Simulation summary

compound, symmetry, system, functional, remark, result
cadmium chloride, -, "neutral Cl monovacancy in a sheet, 36-atom cell", LDA, "doubtful: a missing or small moment may come from starting with too little spin, or none", net spin moment of the cell 0.000 μB; largest spin moment on one atom 0.000 μB
LuGa2AlO6, R3, "Zn substituting for Al, 1 in 4", GGA-PBEsol, -, net spin moment of the cell 1 μB; largest spin moment on one atom 0.105 μB
wurtzite aluminum nitride, -, "Sn replacing Al, 1 in 24", GGA-PBEsol, -, net spin moment of the cell 0.924 μB; largest spin moment on one atom 0.175 μB
Hf3ZrO8, Pmm2, "Nb substituting for Hf (site 2 of 2), 1 in 6", LDA, doubtful, net spin moment of the cell 1 μB
LaYNb2O8 (lanthanum yttrium niobium oxide), C2, "neutral Y self-interstitial, 24-atom cell", GGA-PBE, doubtful, net spin moment of the cell 0.004 μB; largest spin moment on one atom 0.001 μB
wurtzite indium nitride, -, "C replacing N, 25% C", revPBE+D3(BJ), doubtful, net spin moment of the cell 0.324 μB; largest spin moment on one atom 0.266 μB
rock-salt RbBr, Fm-3m, "S substituting for Br, 6.25% S", r²SCAN, -, net spin moment of the cell 0.997 μB; largest spin moment on one atom 0.522 μB
ScAlN2, P3m1, "neutral Sc vacancy, 36-atom cell", GGA-PBE, -, net spin moment of the cell 1 μB; largest spin moment on one atom 0.496 μB